We ran one-shot HSE06 on r2SCAN+rVV10 orbitals and geometries on a t-HfO2 (101) slab in vacuum (P42/nmc, 5 cation layers) (hkl for a 3.6 × 3.6 × 5.2 Å cell, ε_biax = -1.5%, bare) (remark: not checked against measurements; the k-mesh can miss a band edge) and found that its χ (bulk CBM, two-surface average) is 2.12 eV.